Calculated properties

| compound | symmetry | theory | result |
|---|---|---|---|
| NdPmAl2O6 | Imm2, #44 | r2SCAN | electron DOS mass mde 0.58 m_0; conduction band effective density of states Nc at 300 K 1.1e+19 cm⁻³; energy separation between the two lowest conduction bands 0.98 eV; effective mass of a hole (m*h) 1.8 m_0; mh* (DOS) 3.9 m_0; hole effective density of states (Nv) at 300 K 2e+20 cm⁻³ |
| Ca4ZrTi3Ge4O20 | P-1, #2 | r2SCAN | electron DOS mass mde 1.7 m_0; conduction band effective density of states Nc at 300 K 5.8e+19 cm⁻³; energy separation between the two lowest conduction bands 0.18 eV; effective mass of a hole (m*h) 3.6 m_0; mh* (DOS) 5.0 m_0; hole effective density of states (Nv) at 300 K 2.8e+20 cm⁻³ |
| ZnInVCl6 | C2, #5 | r2SCAN+U+rVV10 | electron DOS mass mde 1.6 m_0; conduction band effective density of states Nc at 300 K 5e+19 cm⁻³; energy separation to the next conduction band of the same spin 1.44 eV; energy offset to the CBM of the other spin channel 1.32 eV; effective mass of a hole (m*h) 0.88 m_0; mh* (DOS) 0.80 m_0 |
| CsSiH5 | Imma, #74 | r2SCAN | electron DOS mass mde 0.46 m_0; conduction band effective density of states Nc at 300 K 7.8e+18 cm⁻³; energy separation between the two lowest conduction bands 1.74 eV; effective mass of a hole (m*h) 1.6 m_0; mh* (DOS) 2.6 m_0; hole effective density of states (Nv) at 300 K 1e+20 cm⁻³ |
| MnFeSi2O6 | C2/c, #15 | r2SCAN+U | electron DOS mass mde 0.58 m_0; conduction band effective density of states Nc at 300 K 1.1e+19 cm⁻³; energy separation to the next conduction band of the same spin 0.61 eV; effective mass of a hole (m*h) 15 m_0; mh* (DOS) 10 m_0; hole effective density of states (Nv) at 300 K 7.9e+20 cm⁻³ |
| barium tungstate | P2_1/m, #11 | r2SCAN | electron DOS mass mde 1.6 m_0; conduction band effective density of states Nc at 300 K 5.2e+19 cm⁻³; energy separation between the two lowest conduction bands 0.32 eV; effective mass of a hole (m*h) 2.5 m_0; mh* (DOS) 3.0 m_0; hole effective density of states (Nv) at 300 K 1.3e+20 cm⁻³ |
| RbMnCrF6 | P312 | r2SCAN+U | electron DOS mass mde 12 m_0; conduction band effective density of states Nc at 300 K 1e+21 cm⁻³; energy separation to the next conduction band of the same spin 0.02 eV; energy offset to the CBM of the other spin channel 0.91 eV; mh* (DOS) 30 m_0; hole effective density of states (Nv) at 300 K 4.2e+21 cm⁻³ |
| KPt3AlO8 | Cm, #8 | r2SCAN | electron DOS mass mde 6.9 m_0; conduction band effective density of states Nc at 300 K 4.6e+20 cm⁻³; energy separation between the two lowest conduction bands 0.18 eV; effective mass of a hole (m*h) 3.3 m_0; mh* (DOS) 4.4 m_0; hole effective density of states (Nv) at 300 K 2.3e+20 cm⁻³ |
| C12H19N3O2 | P-1, #2 | r2SCAN+rVV10 | electron DOS mass mde 6.5 m_0; conduction band effective density of states Nc at 300 K 4.1e+20 cm⁻³; energy separation between the two lowest conduction bands 0.04 eV; effective mass of a hole (m*h) 5.1 m_0; mh* (DOS) 7.3 m_0; hole effective density of states (Nv) at 300 K 4.9e+20 cm⁻³ |
| C9H15NOS | P-1 | r2SCAN+rVV10 | electron DOS mass mde 2.3 m_0; conduction band effective density of states Nc at 300 K 8.8e+19 cm⁻³; energy separation between the two lowest conduction bands 0.27 eV; effective mass of a hole (m*h) 3.7 m_0; mh* (DOS) 5.1 m_0; hole effective density of states (Nv) at 300 K 2.9e+20 cm⁻³ |
| La6CoCl10 | P-1 | r2SCAN+rVV10 | electron DOS mass mde 10 m_0; conduction band effective density of states Nc at 300 K 8.2e+20 cm⁻³; energy separation to the next conduction band of the same spin 0.01 eV; effective mass of a hole (m*h) 16 m_0; mh* (DOS) 6.6 m_0; hole effective density of states (Nv) at 300 K 4.2e+20 cm⁻³ |
| BaSn2VF8 | P-1, #2 | r2SCAN+U | electron DOS mass mde 0.80 m_0; conduction band effective density of states Nc at 300 K 1.8e+19 cm⁻³; energy separation to the next conduction band of the same spin 1.98 eV; energy offset to the CBM of the other spin channel 0.03 eV; mh* (DOS) 21 m_0; hole effective density of states (Nv) at 300 K 2.5e+21 cm⁻³ |
| lanthanum yttrium oxide | Ibca, #73 | r2SCAN | electron DOS mass mde 0.62 m_0; conduction band effective density of states Nc at 300 K 1.2e+19 cm⁻³; energy separation between the two lowest conduction bands 0.25 eV; effective mass of a hole (m*h) 5.7 m_0; mh* (DOS) 7.3 m_0; hole effective density of states (Nv) at 300 K 4.9e+20 cm⁻³ |
| RaAt2 | Fm-3m, #225 | r2SCAN+rVV10 | electron DOS mass mde 0.22 m_0; conduction band effective density of states Nc at 300 K 2.6e+18 cm⁻³; energy separation between the two lowest conduction bands 1.13 eV; effective mass of a hole (m*h) 0.68 m_0; mh* (DOS) 2.4 m_0; hole effective density of states (Nv) at 300 K 9.6e+19 cm⁻³ |
| Yb(HF)(BF4)2F | P2_1/m, #11 | r2SCAN | electron DOS mass mde 17 m_0; conduction band effective density of states Nc at 300 K 1.7e+21 cm⁻³; energy separation to the next conduction band of the same spin 0.00 eV; mh* (DOS) 15 m_0; hole effective density of states (Nv) at 300 K 1.5e+21 cm⁻³; energy offset ΔE to the next same-spin valence band 0.00 eV |
| CoGaAlO4 | P4_1, #76 | r2SCAN+U | electron DOS mass mde 0.35 m_0; conduction band effective density of states Nc at 300 K 5.2e+18 cm⁻³; energy separation to the next conduction band of the same spin 0.22 eV; effective mass of a hole (m*h) 32 m_0; mh* (DOS) 21 m_0; hole effective density of states (Nv) at 300 K 2.4e+21 cm⁻³ |